When IrCo₂Pt [No. 119] is calculated with SevenNet-l3i5 (machine-learned potential), the polycrystalline shear modulus in the Voigt-Reuss-Hill approximation is 80.93 GPa, the polycrystalline Young's modulus (Hill) is 220.7 GPa, the elastic modulus C11 is 306.6 GPa, the elastic modulus C12 is 273.2 GPa, the elastic modulus C13 is 222.1 GPa and the elastic modulus C33 is 382.4 GPa. When Cd₄Zn₂Se₃Te₃ [No. 8] is calculated with GGA-PBE, the polycrystalline shear modulus in the Voigt-Reuss-Hill approximation is 16.13 GPa and the polycrystalline Young's modulus (Hill) is 42.90 GPa. When Si₄Ge₃C [No. 215] is calculated with SevenNet-l3i5 (machine-learned potential), the polycrystalline shear modulus in the Voigt-Reuss-Hill approximation is 37.17 GPa, the polycrystalline Young's modulus (Hill) is 97.00 GPa, the mixing enthalpy with respect to F-43m SiGe and F-43m SiC is 151.0 meV per atom, the ν (Hill average) is 0.305, the Vickers hardness predicted by an empirical model is 5.613 GPa and the v_L (polycrystal) is 5.908 km/s. We ran MACE-MPA-0 (machine-learned potential) on TiPtSi₂ [No. 31] and found that its polycrystalline shear modulus in the Voigt-Reuss-Hill approximation is 24.43 GPa and its polycrystalline Young's modulus (Hill) is 69.44 GPa. When W₂Mo₅ [No. 12] is calculated with EAM (force field), the polycrystalline shear modulus in the Voigt-Reuss-Hill approximation is 133.3 GPa, the polycrystalline Young's modulus (Hill) is 347.1 GPa, the ν (Hill average) is 0.302, the v_L (polycrystal) is 6.075 km/s, the transverse sound velocity v_t of the polycrystalline aggregate is 3.234 km/s and the elastic Debye temperature θ_D is 428.9 K. When cubic AlAs is calculated with GGA-PBE, the polycrystalline shear modulus in the Voigt-Reuss-Hill approximation is 39.80 GPa, the polycrystalline Young's modulus (Hill) is 99.76 GPa, the elastic modulus C11 is 103.9 GPa, the elastic modulus C12 is 49.10 GPa, the elastic modulus C44 is 51.15 GPa and the ν (Hill average) is 0.253. As measured, it has a shear modulus of 42.4 GPa, a Young's modulus of 116 GPa, a C11 of 120.5 GPa (cubic, 298 K), a C12 of 57 GPa, a C44 of 57.2 GPa (zinc blende, 300 K) and a Poisson's ratio of 0.3 (zincblende). We ran Stillinger-Weber (force field) on ordered Cd₀.₆₂₅Hg₀.₃₇₅S₀.₁₂₅Se₀.₁₂₅Te₀.₇₅ [No. 1] and found that its polycrystalline shear modulus in the Voigt-Reuss-Hill approximation is 19.68 GPa, its polycrystalline Young's modulus (Hill) is 51.57 GPa, its max. Γ phonon freq. (computed cell) is 332.5 cm^-1, its mixing enthalpy with respect to Pmm2 Cd₈SSeTe₆ and Pmm2 Hg₈SSeTe₆ is -3.818 meV per atom, its ν (Hill average) is 0.310 and its v_L (polycrystal) is 3.280 km/s. When ordered In₀.₂₅Ga₀.₇₅Se [No. 8] is calculated with PET-OMat-S+D3(BJ) (machine-learned potential), the polycrystalline shear modulus in the Voigt-Reuss-Hill approximation is 17.56 GPa, the polycrystalline Young's modulus (Hill) is 44.19 GPa and the ν (Hill average) is 0.258. When ZrV2W3Si3 [Amm2] is calculated with PET-OMat-S (machine-learned potential), the polycrystalline shear modulus in the Voigt-Reuss-Hill approximation is 96.41 GPa, the polycrystalline Young's modulus (Hill) is 249.8 GPa, the max. Γ phonon freq. (computed cell) is 469.4 cm^-1, the mixing enthalpy with respect to P-62m ZrWSi and P-62m VWSi is 42.77 meV per atom, the ν (Hill average) is 0.295 and the v_L (polycrystal) is 5.736 km/s. When ordered Na₀.₅Li₀.₅Ta₀.₇₅Nb₀.₂₅O₃ [No. 146] is calculated with MACE-MPA-0 (machine-learned potential), the polycrystalline shear modulus in the Voigt-Reuss-Hill approximation is 63.09 GPa, the polycrystalline Young's modulus (Hill) is 155.6 GPa, the elastic modulus C11 is 185.8 GPa, the elastic modulus C12 is 41.42 GPa, the elastic modulus C13 is 56.44 GPa and the elastic modulus C33 is 196.3 GPa. When In₃Ga₂AlP₆ [No. 156] is calculated with GFN1-xTB (tight binding), the polycrystalline shear modulus in the Voigt-Reuss-Hill approximation is 29.85 GPa, the polycrystalline Young's modulus (Hill) is 78.48 GPa, the elastic modulus C11 is 111.2 GPa, the elastic modulus C12 is 52.06 GPa, the elastic modulus C13 is 43.61 GPa and the elastic modulus C33 is 134.2 GPa. When MgCdCl4 [C2/m] is calculated with MACE-MPA-0+D3(BJ) (machine-learned potential), the polycrystalline shear modulus in the Voigt-Reuss-Hill approximation is 14.45 GPa and the polycrystalline Young's modulus (Hill) is 36.41 GPa. When MgZnCd₄O₆ [No. 8] is calculated with SevenNet-0 (machine-learned potential), the polycrystalline shear modulus in the Voigt-Reuss-Hill approximation is 24.30 GPa, the polycrystalline Young's modulus (Hill) is 67.43 GPa, the max. Γ phonon freq. (computed cell) is 498.3 cm^-1, the mixing enthalpy with respect to Cm MgZn₅O₆ and Cm MgCd₅O₆ is 2.999 meV per atom, the ν (Hill average) is 0.387 and the v_L (polycrystal) is 4.800 km/s. When ordered Hg₀.₆Zn₀.₄Se₀.₂Te₀.₈ [No. 160] is calculated with MACE-MPA-0 (machine-learned potential), the polycrystalline shear modulus in the Voigt-Reuss-Hill approximation is 15.40 GPa, the polycrystalline Young's modulus (Hill) is 40.79 GPa, the elastic modulus C11 is 62.45 GPa, the elastic modulus C12 is 29.64 GPa, the elastic modulus C13 is 22.67 GPa and the elastic modulus C33 is 74.30 GPa. When Ba₂SrSi₆ [No. 164] is calculated with PET-OMat-S (machine-learned potential), the polycrystalline shear modulus in the Voigt-Reuss-Hill approximation is 35.58 GPa, the polycrystalline Young's modulus (Hill) is 86.85 GPa, the elastic modulus C11 is 109.2 GPa, the elastic modulus C12 is 42.29 GPa, the elastic modulus C13 is 25.88 GPa and the elastic modulus C33 is 73.60 GPa. When ordered Sn₀.₅Si₀.₅ [No. 216] is calculated with GFN1-xTB (tight binding), the polycrystalline shear modulus in the Voigt-Reuss-Hill approximation is 23.98 GPa, the polycrystalline Young's modulus (Hill) is 63.94 GPa, the mixing energy relative to Si and Sn in the Fd-3m structure is 230.1 meV per atom, the ν (Hill average) is 0.333, the v_L (polycrystal) is 4.644 km/s and the transverse sound velocity v_t of the polycrystalline aggregate is 2.324 km/s. When GaAlPSb [P2221] is calculated with r²SCAN, the polycrystalline shear modulus in the Voigt-Reuss-Hill approximation is 41.74 GPa, the polycrystalline Young's modulus (Hill) is 104.0 GPa, the ν (Hill average) is 0.245, the Vickers hardness predicted by an empirical model is 6.302 GPa, the v_L (polycrystal) is 5.410 km/s and the transverse sound velocity v_t of the polycrystalline aggregate is 3.142 km/s. We ran MACE-MPA-0 (machine-learned potential) on CdBiS₂I [No. 12] and found that its polycrystalline shear modulus in the Voigt-Reuss-Hill approximation is 13.89 GPa, its polycrystalline Young's modulus (Hill) is 35.40 GPa, its max. Γ phonon freq. (computed cell) is 303.9 cm^-1, its ν (Hill average) is 0.275, its v_L (polycrystal) is 2.731 km/s and its transverse sound velocity v_t of the polycrystalline aggregate is 1.522 km/s. We ran MACE-MPA-0 (machine-learned potential) on GaAlGeO₅ [No. 7] and found that its polycrystalline shear modulus in the Voigt-Reuss-Hill approximation is 63.88 GPa and its polycrystalline Young's modulus (Hill) is 161.9 GPa. We ran PET-OMat-S (machine-learned potential) on ordered CaSn₀.₅Ge₀.₅ [No. 38] and found that its polycrystalline shear modulus in the Voigt-Reuss-Hill approximation is 22.69 GPa, its polycrystalline Young's modulus (Hill) is 57.30 GPa, its ν (Hill average) is 0.263, its v_L (polycrystal) is 4.190 km/s, its transverse sound velocity v_t of the polycrystalline aggregate is 2.377 km/s and its elastic Debye temperature θ_D is 258.9 K. When Ga₃Al₄P₂As₅ [No. 8] is calculated with GGA-PBEsol, the polycrystalline shear modulus in the Voigt-Reuss-Hill approximation is 42.99 GPa, the polycrystalline Young's modulus (Hill) is 108.3 GPa, the ν (Hill average) is 0.260 and the Vickers hardness predicted by an empirical model is 6.492 GPa. When SnHfGe2O8 [P2] is calculated with SevenNet-l3i5 (machine-learned potential), the polycrystalline shear modulus in the Voigt-Reuss-Hill approximation is 87.79 GPa, the polycrystalline Young's modulus (Hill) is 228.5 GPa, the max. Γ phonon freq. (computed cell) is 736.5 cm^-1, the mixing enthalpy with respect to P2 SnGe₃O₈ and P2 SnHf₃O₈ is 34.61 meV per atom, the ν (Hill average) is 0.301 and the v_L (polycrystal) is 6.555 km/s. We ran LDA on KNaSe [No. 216] and found that its polycrystalline shear modulus in the Voigt-Reuss-Hill approximation is 8.42 GPa, its polycrystalline Young's modulus (Hill) is 22.60 GPa and its mixing enthalpy with respect to Fm-3m K₂Se and Fm-3m Na₂Se is 46.07 meV per atom. When Sr₂SnTiO₆ [No. 123] is calculated with MACE-MPA-0 (machine-learned potential), the polycrystalline shear modulus in the Voigt-Reuss-Hill approximation is 92.80 GPa, the polycrystalline Young's modulus (Hill) is 232.0 GPa, the elastic modulus C11 is 281.4 GPa, the elastic modulus C12 is 101.2 GPa, the elastic modulus C13 is 86.37 GPa and the elastic modulus C33 is 281.3 GPa. When Cs₄F₂ICl [No. 83] is calculated with SevenNet-l3i5 (machine-learned potential), the polycrystalline shear modulus in the Voigt-Reuss-Hill approximation is 5.45 GPa, the polycrystalline Young's modulus (Hill) is 14.39 GPa, the max. Γ phonon freq. (computed cell) is 197.4 cm^-1, the ν (Hill average) is 0.320, the v_L (polycrystal) is 2.290 km/s and the transverse sound velocity v_t of the polycrystalline aggregate is 1.179 km/s. When In2GaAl3Sb6 [Cm] is calculated with LDA, the polycrystalline shear modulus in the Voigt-Reuss-Hill approximation is 28.84 GPa, the polycrystalline Young's modulus (Hill) is 73.20 GPa, the ν (Hill average) is 0.269 and the Vickers hardness predicted by an empirical model is 4.354 GPa. When B2 CoAl is calculated with EAM (force field), the polycrystalline shear modulus in the Voigt-Reuss-Hill approximation is 30.33 GPa, the polycrystalline Young's modulus (Hill) is 84.50 GPa, the elastic modulus C11 is 140.6 GPa, the elastic modulus C12 is 126.8 GPa and the elastic modulus C44 is 71.42 GPa. As measured, CoAl (Pm-3m) has a Young's modulus of 294 GPa (B2). When cubic CsPbF3 [Pm-3m] is calculated with PET-MAD-S 1.6 (machine-learned potential), the polycrystalline shear modulus in the Voigt-Reuss-Hill approximation is 16.72 GPa, the polycrystalline Young's modulus (Hill) is 44.44 GPa, the elastic modulus C11 is 93.76 GPa, the elastic modulus C12 is 17.98 GPa, the elastic modulus C44 is 8.97 GPa and the ν (Hill average) is 0.329. We ran MACE-MPA-0 (machine-learned potential) on ordered TaSn₀.₅Ge₀.₅O₄ [No. 82] and found that its polycrystalline shear modulus in the Voigt-Reuss-Hill approximation is 34.92 GPa, its polycrystalline Young's modulus (Hill) is 97.44 GPa and its max. Γ phonon freq. (computed cell) is 718.6 cm^-1. We ran PET-OMat-S (machine-learned potential) on ordered Hf₀.₅Zr₀.₅N [No. 12] and found that its polycrystalline shear modulus in the Voigt-Reuss-Hill approximation is 132.1 GPa, its polycrystalline Young's modulus (Hill) is 335.9 GPa and its ν (Hill average) is 0.272. When GaBP₂ [No. 26] is calculated with PET-MAD-S 1.6 (machine-learned potential), the polycrystalline shear modulus in the Voigt-Reuss-Hill approximation is 85.66 GPa and the polycrystalline Young's modulus (Hill) is 205.8 GPa. When Y₃ScGaInN₆ [No. 8] is calculated with PET-MAD-S 1.6 (machine-learned potential), the polycrystalline shear modulus in the Voigt-Reuss-Hill approximation is 52.46 GPa, the polycrystalline Young's modulus (Hill) is 142.1 GPa, the max. Γ phonon freq. (computed cell) is 614.3 cm^-1, the ν (Hill average) is 0.354, the v_L (polycrystal) is 6.147 km/s and the transverse sound velocity v_t of the polycrystalline aggregate is 2.918 km/s.